Calculated properties

Ru4Ge3Si [R3, #146]; PBEsol; V/N: 13.8 A^3/atom
ZnLiSb [P63mc, #186], uniaxial [010] strain of +2.4%, laterally clamped; AM05+U; average electron effective mass: 0.31 m₀